Relaxed structures from a DFT study of Zr on Hf's site next to interstitial O in HfO2 (Pca21)

They can include metastable forms, forms that only their symmetry keeps from distorting, and reference structures, such as a clean host or a free molecule. Many lattices were held, and may come from another functional. Learned potentials proposed many of the starting structures, and made any amorphous part.

A supercell with the defect (47 Hf, 97 O and 1 Zr atoms, charge -1, net moment 1 μB), relaxed in HSE06:
145
Lattice="-5.2461 -10.0602 5.0588 -5.2461 5.0301 -10.1176 5.2461 -5.0301 -10.1176" pbc="T T T"
Hf -0.188 -1.17 -17.714
O -1.418 -4.864 -16.464
O -1.4 0.198 -16.45
O -0.732 -2.192 -15.954
Hf -2.453 -6.207 -15.174
Hf 0.159 -3.873 -15.247
Hf -2.42 -1.167 -15.159
O -3.836 -5.219 -13.909
O -1.215 -4.85 -13.933
O -3.819 -0.196 -13.908
O -1.167 0.155 -13.898
O 0.693 -2.879 -13.557
O -4.556 -7.89 -13.365
O -1.919 -7.194 -13.358
O -4.536 -2.862 -13.355
O -1.881 -2.174 -13.322
Hf 2.467 -3.885 -12.783
Hf -2.809 -8.884 -12.65
Hf -5.393 -6.191 -12.603
Hf -0.177 -6.183 -12.638
Hf -2.786 -3.848 -12.647
Hf -0.057 -1.25 -12.575
Hf -2.776 1.151 -12.642
O 1.906 -2.276 -11.613
O -4.035 -10.251 -11.389
O -1.403 -9.862 -11.398
O -4.015 -5.202 -11.366
O 1.215 -5.097 -11.41
O -1.414 -4.848 -11.383
O 3.829 -4.804 -11.432
O -4.043 -0.179 -11.391
O -1.436 0.156 -11.374
O -3.315 -7.896 -10.848
O -5.895 -7.169 -10.757
O -0.693 -7.181 -10.821
O -3.31 -2.856 -10.831
O -5.934 -2.147 -10.818
O -3.328 2.17 -10.838
O -0.64 -2.18 -10.746
Hf -2.437 -11.241 -10.147
Hf -5.068 -8.9 -10.092
Hf 0.169 -8.881 -10.101
Hf -2.457 -6.212 -10.109
Hf 2.786 -6.153 -10.134
Hf -5.069 -3.846 -10.109
Hf -2.453 -1.166 -10.108
Hf -5.082 1.189 -10.131
Hf 0.145 -3.891 -10.001
O 2.071 -3.15 -9.824
O -1.209 -9.89 -8.865
O -3.843 -5.216 -8.852
O 4.036 -4.857 -8.877
O -6.457 -4.838 -8.851
O -3.854 -0.185 -8.88
O -6.464 0.193 -8.864
O -1.232 0.193 -8.852
O -3.791 -10.27 -8.836
O 1.322 -5.363 -8.83
O -1.256 -4.857 -8.839
O -1.796 -12.323 -8.497
O -4.523 -7.879 -8.316
O 0.677 -7.945 -8.256
O -7.161 -7.202 -8.294
O -1.916 -7.205 -8.302
O 3.318 -7.203 -8.337
O -4.545 -2.866 -8.298
O -7.161 -2.172 -8.315
O -1.96 -2.147 -8.275
O -4.542 2.176 -8.329
O 0.512 -2.995 -8.005
Hf -0.188 -11.23 -7.584
Hf 2.445 -8.875 -7.584
Hf -5.415 -6.204 -7.597
Hf -0.178 -6.226 -7.556
Hf -8.038 -3.863 -7.593
Hf -2.804 -3.864 -7.574
Zr 2.412 -3.834 -7.632
Hf -5.428 -1.176 -7.606
Hf -2.797 1.174 -7.616
Hf -2.803 -8.884 -7.549
Hf -0.2 -1.17 -7.544
O -4.022 -0.207 -6.366
O 1.217 -10.263 -6.325
O -4.113 -10.064 -6.324
O -1.412 -9.891 -6.332
O -9.28 -5.223 -6.336
O -4.04 -5.208 -6.325
O 1.236 -5.249 -6.302
O -6.654 -4.837 -6.33
O -1.404 -4.845 -6.317
O -1.413 0.189 -6.337
O 1.931 -7.905 -5.752
O -3.321 -7.841 -5.752
O -5.961 -7.19 -5.795
O -8.566 -2.874 -5.769
O -3.326 -2.877 -5.762
O -5.95 -2.169 -5.783
O -3.327 2.168 -5.844
O -0.7 -12.23 -5.745
O -0.701 -7.208 -5.744
O 1.947 -2.879 -5.708
O -0.704 -2.144 -5.703
Hf 0.174 -13.924 -5.072
Hf 0.176 -8.901 -5.055
Hf -7.702 -6.197 -5.07
Hf -5.081 -3.85 -5.055
Hf 0.201 -3.858 -5.07
Hf -2.448 -1.19 -5.075
Hf -2.447 -11.291 -4.966
Hf -5.104 -8.85 -5.034
Hf -2.441 -6.189 -5.033
O -3.874 -10.294 -3.777
O -1.217 -9.863 -3.794
O -9.086 -5.217 -3.805
O -3.838 -5.206 -3.792
O -6.469 -4.835 -3.806
O -1.2 -4.832 -3.791
O -3.852 -0.224 -3.839
O -1.202 0.156 -3.834
O -7.149 -7.201 -3.285
O -4.523 -7.886 -3.237
O -1.919 -7.192 -3.216
O -4.557 -2.855 -3.237
O 0.702 -2.877 -3.228
O -1.939 -2.155 -3.227
O -1.917 -12.112 -3.013
Hf -2.798 -8.901 -2.522
Hf -5.415 -6.19 -2.541
Hf -0.169 -6.199 -2.526
Hf -2.805 -3.839 -2.517
Hf -0.168 -1.189 -2.542
O -4.031 -10.236 -1.255
O -1.387 -9.839 -1.25
O -4.033 -5.2 -1.263
O -1.416 -4.826 -1.268
O -5.933 -7.204 -0.792
O -3.318 -7.887 -0.712
O -3.344 -2.821 -0.719
O -0.715 -2.145 -0.725
Hf -2.43 -11.24 0.003
Hf -5.07 -8.862 0.008
Hf -2.447 -6.195 0
O -3.828 -10.251 1.26
O -3.835 -5.227 1.261
O -4.519 -7.892 1.821
